First-principles data

* Na5LiTePo2 (Imm2): HSE06 hybrid DFT (remark: doubtful: it includes the strain energy of another functional's geometry) mixing enthalpy with respect to Immm Na6TePo2 and Immm Li6TePo2 18.38 meV atom⁻¹
* Ti-Ag-Au compound Ti6AgAu (Pm-3): WC formation energy from the elements -0.22 eV atom⁻¹
* ZnAlBO4 (I-4), +0.8% biaxial strain in the (001) plane: DFT (PBEsol) volume per atom 10.2 Å³/atom
* SrCoO6I (P312): r2SCAN+rVV10 (remark: doubtful) direction-averaged hole mass mh (harmonic mean) 6.530 m₀
* barium plumbate (R-3): r2SCAN meta-GGA (remark: without LO-TO splitting) highest Γ-point phonon frequency 536 cm-1
* manganese iron silicide (Mn2FeSi3) (Cmmm): r2SCAN meta-GGA density of states within about 0.4 eV of the Fermi energy 0.345 states/eV per atom, spin polarization P close to the Fermi level -32.62 %, highest Gamma-point phonon wavenumber of the calculated cell 451.3 cm-1, largest single-site spin moment (m_max) 2.149 μ_B
* niobium sulfide (Nb2S) (P4/nmm), +3% axial strain along [110] at fixed cross-section: rev-vdW-DF2 density of states within about 0.2 eV of the Fermi energy 0.650 states/eV per atom, energy difference ΔE with respect to the unstrained lattice 12.38 meV atom⁻¹, uniaxial tensile stress (negative in compression) 7.732 GPa
* Ga6NP5 (Pmm2): r2SCAN meta-GGA direction-averaged hole mass mh (harmonic mean) 0.318 m₀
* La-Cd compound La3Cd2 (I4/mmm): HISS calculated band-gap energy 0.00 eV
* ordered Mg0.75Zn0.25O (P-6m2): AM05 formation energy from the elements -2.44 eV atom⁻¹
* InAlNSb (P222_1): DFT (PBEsol) volume per atom 20.7 Å³/atom
* HfZn2Si (P4/mmm): r2SCAN meta-GGA volume per atom 15.4 Å³/atom
* RbLiCdO2 (P3m1): DD-RSH-CAM+SOC calculated band-gap energy 4.12 eV
* beryllium zinc sulfide (BeZn4S5) (I-4m2), (001) plane strained biaxially by +1.2%: HSE06 hybrid DFT calculated minimum direct band gap 3.654 eV, energy difference ΔE with respect to the unstrained lattice 1.726 meV atom⁻¹, mean in-plane stress (negative in compression) 1.214 GPa
* ordered MgBr0.5I1.5 (Pm), uniaxial [010] strain of -1.5%: r2SCAN+rVV10 energy difference ΔE with respect to the unstrained lattice 1.200 meV atom⁻¹, uniaxial tensile stress (negative in compression) -0.760 GPa
* zinc blende Si0.5Ge0.5, (111) plane strained biaxially by +0.5%: r2SCAN meta-GGA volume per atom 21.5 Å³/atom
* Ba4Pd4Te3Se (Imm2), (010) plane strained biaxially by +3%: PET-OMat-S (machine-learned potential) lowest Γ-point phonon frequency excluding acoustic modes (imaginary reported as negative) 16.23 cm-1
* BaB2HfO6 (R-3), -1% uniaxial strain along [11-20]: LAK calculated minimum direct band gap 5.701 eV
* zirconium bismuth selenide (ZrBiSe) (Immm): r2SCAN+SOC density of states within about 0.2 eV of the Fermi energy 0.194 states/eV per atom
* rubidium cesium zinc oxide (RbCsZnO2) (I4mm): r2SCAN+D3(BJ) calculated band-gap energy 2.45 eV
* Mg2BN2Br (C2/c): CHGNet 0.3.0 (machine-learned potential) volume per atom 15.8 Å³/atom
* Pt-Pd-Li compound PtPd2Li (P4/mmm): PET-MAD-S 1.6 (machine-learned potential) volume per atom 14.3 Å³/atom
* perovskite-type rubidium tantalate, lattice parameters set to KTaO3 values: DFT-LDA one-third of the trace of the high-frequency dielectric tensor 5.696, polarization-averaged long-wavelength refractive index 2.387, optical birefringence (extraordinary minus ordinary) 0.000
* CdZnSi2Sb4 (I-4): HSE06 hybrid DFT ρ_calc 5.177 g cm⁻³, mean nearest-neighbour distance 2.623 Å, lattice constant a 6.206 Å, unit-cell edge length c 12.01 Å, mean Sb–neighbor distance (4 nearest neighbors) 2.661 Å
* ordered Mo1.5W0.5N (Pmm2), +2% axial strain along [001] at fixed cross-section: MN15-L density of states within about 0.2 eV of the Fermi energy 0.365 states/eV per atom
* SrYRu2Ge2 (P4mm): AM05 volume per atom 21.3 Å³/atom
* Mo-Al compound Mo2Al (I4/mcm): PET-MAD-S 1.6 (machine-learned potential) C44 122.2 GPa, isotropic Poisson ratio (VRH) 0.256, polycrystalline longitudinal sound velocity 6.526 km s⁻¹, transverse sound velocity vt of the polycrystalline aggregate 3.735 km s⁻¹, θD from the mean sound velocity 498.1 K
* ytterbium silver platinum antimonide (Yb4AgPt3Sb4) (P-43m): DFT (PBEsol) volume per atom 23.5 Å³/atom
* NaO (P-6m2): r2SCAN meta-GGA lowest Γ-point phonon frequency excluding acoustic modes (imaginary reported as negative) 165.6 cm-1, average κL at 300 K 4.128 W/m-K, lattice contribution to the thermal conductivity normal to the c axis at 300 K 4.389 W/m-K, c-axis κ_lat at 300 K 3.605 W/m-K, lattice thermal conductivity (κxx + κyy + κzz)/3 at 300 K with one isotope per element 4.129 W/m-K
* Al3Bi2SbO6 (C2/m): TM volume per atom 13.3 Å³/atom
* Ti-Rh-In compound TiRh2In (P4/mmm): DFT (PBEsol) formation energy from the elements -0.66 eV atom⁻¹
* InAsS4 (I-4): HSE06 hybrid DFT calculated band-gap energy 3.08 eV